First-principles data

Calculations on B4 O12 Sr2 Ti1 Zr1 (P-1, triclinic) (gap: own, wavelength: 589, thickness: 500) with r²SCAN with independent particles and r²SCAN's gap yield a spread of the onset of absorption between polarisations of 0.03 eV, an absorption coefficient at 589 nm of 0.00 per μm, a limiting solar efficiency of a film 500 nm thick of 0.6 %, an electronic permittivity by independent particles of 3.60 and a Abbe number of 19.3. With r2SCAN, we obtain for Ga3 Pt10 Zn7 (Pmm2, orthorhombic) a magnetic moment of 0.00 μB per atom. In experiments on ZnO (P63mc), the thermal conductivity is 60 W/(m K) (wurtzite, in the basal plane). With r2SCAN, we obtain for wurtzite zinc(II) oxide (temperature: 300) a lattice thermal conductivity in its best direction at 300 K by the Boltzmann equation in r2SCAN of 53.16 W/(m K), a mean lattice thermal conductivity with one isotope of each element at 300 K by the Boltzmann equation in r2SCAN of 53.21 W/(m K), a share of the heat-carrying phonons' scattering that is by four-phonon collisions at 300 K by the Boltzmann equation in r2SCAN of 14.5 %, a free path beyond which half of the heat is carried at 300 K by the Boltzmann equation in r2SCAN of 118.0 nm, a lattice thermal conductivity along a at 300 K by the Boltzmann equation in r2SCAN of 45.47 W/(m K) and a lattice thermal conductivity along b at 300 K by the Boltzmann equation in r2SCAN of 45.47 W/(m K). Calculations on Cu1 F1 S1 Sr1 (P4/nmm, tetragonal) with HSE06 yield a lattice thermal conductivity along a at 300 K by the Boltzmann equation in HSE06 of 2.47 W/(m K), a lattice thermal conductivity along b at 300 K by the Boltzmann equation in HSE06 of 2.47 W/(m K), a lattice thermal conductivity along c at 300 K by the Boltzmann equation in HSE06 of 1.38 W/(m K), a free path beyond which half of the heat is carried at 300 K by the Boltzmann equation in HSE06 of 7.6 nm, a mean lattice thermal conductivity with one isotope of each element at 300 K by the Boltzmann equation in HSE06 of 2.11 W/(m K) and a share of the heat-carrying phonons' scattering that is by four-phonon collisions at 300 K by the Boltzmann equation in HSE06 of 21.1 %. Calculations on Si2O(O2)3 (R-3m) with r2SCAN yield a magnetic moment of 0.00 μB per atom. With r²SCAN+rVV10, we obtain for C6 In4 Te5 (P3m1, trigonal) a magnetic moment of 0.00 μB per atom. Calculations on chalcopyrite-type LiPN<sub>2</sub> (carriers: holes) with PBEsol, with HSE06's band energies yield an acoustic phonons' share of the holes' resistance, to the nearest 5% of 15 % and a holes' density-of-states mass on HSE06's bands of 3.23 mₑ. Calculations on RhZnIn2 (P42/mnm) with HSE06 yield a calculated band gap of 0.00 eV. With r2SCAN, we obtain for the (211) surface of AgZnIn4 (I422) a surface energy of 0.54 J/m². With r2SCAN, we obtain for half-Heusler ScPdBi (F-43m, cubic) a density of 8.84 g/cm³, an energy above competing phases of -143 meV/atom and a cohesive energy of 4.38 eV/atom. With r²SCAN+U+rVV10, we obtain for Al1 B2 Co1 O6 (R-3, rhombohedral) (temperature: 300) a lattice thermal conductivity in its best direction at 300 K by the Boltzmann equation in r2SCAN+U of 54.81 W/(m K), a mean lattice thermal conductivity with one isotope of each element at 300 K by the Boltzmann equation in r2SCAN+U of 51.72 W/(m K), a share of the heat-carrying phonons' scattering that is by four-phonon collisions at 300 K by the Boltzmann equation in r2SCAN+U of 2.0 %, a free path beyond which half of the heat is carried at 300 K by the Boltzmann equation in r2SCAN+U of 71.2 nm, a lattice thermal conductivity along a at 300 K by the Boltzmann equation in r2SCAN+U of 54.81 W/(m K) and a lattice thermal conductivity along b at 300 K by the Boltzmann equation in r2SCAN+U of 54.81 W/(m K). Calculations on Ge1 In2 P4 Zn1 (I-42m, tetragonal) (carriers: electrons) with full matrix elements in PBEsol, on HSE06's bands yield an electron mobility from full matrix elements of 1600 cm²/(V s). With HSE06, we obtain for Mg1 S4 Tl2 (Fd-3m, cubic) a calculated least direct gap of 1.41 eV. With r2SCAN, we obtain for LaMg2NbN4 (Pnma) a lattice thermal conductivity along a at 300 K by the Boltzmann equation in r2SCAN of 2.97 W/(m K), a lattice thermal conductivity along b at 300 K by the Boltzmann equation in r2SCAN of 7.19 W/(m K), a lattice thermal conductivity along c at 300 K by the Boltzmann equation in r2SCAN of 5.41 W/(m K), a free path beyond which half of the heat is carried at 300 K by the Boltzmann equation in r2SCAN of 50.9 nm, a mean lattice thermal conductivity with one isotope of each element at 300 K by the Boltzmann equation in r2SCAN of 5.26 W/(m K) and a share of the heat-carrying phonons' scattering that is by four-phonon collisions at 300 K by the Boltzmann equation in r2SCAN of 5.8 %. Calculations on Tc7 V1 (P-6m2, hexagonal) with r2SCAN yield a formation energy of 0.03 eV per atom. Calculations on Ir2 O6 W1 (P321, trigonal) with r²SCAN+U yield a volume of 10.7 Å³ per atom. With r²SCAN+U, we obtain for Cu1 La1 O3 (C2/c, monoclinic) a magnetic moment of 0.00 μB per atom. Calculations on In5 Sn1 Te6 (P-3m1, trigonal) with r²SCAN, from the Fermi surface yield a mean plasma frequency in r2SCAN of 3.98 eV. Calculations on Ag1 Nb1 S2 (P6<sub>3</sub>/mmc, hexagonal) with HSE06 yield a calculated least direct gap of 0.99 eV and a calculated band gap with spin-orbit coupling of 0.00 eV. Calculations on O12 Pb1 Sn1 Sr2 Ti4 (Pmm2, orthorhombic) with r2SCAN yield a formation energy of -2.98 eV per atom. With r²SCAN+rVV10, we obtain for Bi4 Pb7 Te13 (P-1, triclinic) (temperature: 300) a lattice thermal conductivity along c at 300 K by the Boltzmann equation in r2SCAN of 0.60 W/(m K). Calculations on Cu5S2Cl3 (C2) with PBEsol yield a volume of 18.2 Å³ per atom. With r²SCAN+rVV10, we obtain for Bi1 Sb1 Te2 Y2 (P4/nmm, tetragonal) a formation energy of -1.25 eV per atom. Calculations on the (001) surface plane of Al3 Re5 (P4/nmm, tetragonal) with r2SCAN yield a surface energy of 1.76 J/m². Calculations on Cd7 In3 K1 Rb2 Sb13 Tl1 (Cm, monoclinic) with r²SCAN+rVV10 yield a bulk modulus of 39 GPa. Calculations on Ag1 Al1 Au1 Ga1 Te4 (I-4, tetragonal) with r²SCAN+rVV10 yield a shear modulus of 19 GPa and a Young's modulus of 51 GPa. With r2SCAN, we obtain for the (110) surface of ReOs2Al3Ge2 (P4/mmm) a surface energy of 1.95 J/m². In experiments on LiBiO3 (Pccn), the optical gap is 1.8 eV (diffuse reflectance). Calculations on lithium bismuthate (LiBiO<sub>3</sub>) (R-3, rhombohedral) with HSE06 yield a calculated least direct gap of 2.85 eV. Calculations on thallous sulfide (Tl<sub>2</sub>S) (R-3m, rhombohedral) (temperature: 300) with Boltzmann equation in PET-MAD, on a structure that the potential relaxed and DFT didn't yield a mean width of the phonons, as a share of their frequency, at 300 K by the Boltzmann equation in a learned potential of 8.36 %. With r²SCAN+rVV10, we obtain for Ge1 K1 Sb1 (P6<sub>3</sub>mc, hexagonal) a density of 4.10 g/cm³, an energy above competing phases of 46 meV/atom and a cohesive energy of 2.92 eV/atom. With r²SCAN+rVV10, we obtain for Al2 Dy4 Li1 O12 Ta1 (P-1, triclinic) a bulk modulus of 175 GPa. With r²SCAN+rVV10, we obtain for Bi1 Ca7 F16 Li1 Lu2 S4 (I4mm, tetragonal) a volume of 14.6 Å³ per atom.